Calculated properties

| Crystal | Symmetry | Method | Average phonon frequency ⟨ω⟩ [cm⁻¹] | Debye temperature θ_D from the average phonon frequency [K] | Width of the largest phonon bandgap [cm⁻¹] | Zero-point energy (ZPE) [meV per atom] | Gravimetric heat capacity at constant volume (298 K) [kJ/(kg K)] |
|---|---|---|---|---|---|---|---|
| CoMnTeO6 | P42nm | r²SCAN+U | 401 | 768 | 36 | 74.5 | 0.483 |